First-principles data

When L12 NbRu3 (space group Pm-3m) (-2.4% biaxial strain in the (111) plane) is calculated with rMS-RPBEl, the D(E) averaged from about 0.2 eV below to about 0.2 eV above E_F is 1.010 states/eV per atom, the Fermi-surface average of v_F is 5.185 10⁵ m/s, the energy relative to the unstrained structure is 34.91 meV/atom and the average of the two in-plane principal stresses (tension taken as positive) is -16.68 GPa.
When La3MgN (space group P4/mmm) is calculated with WC, the D(E) averaged from about 0.2 eV below to about 0.2 eV above E_F is 0.897 states/eV per atom.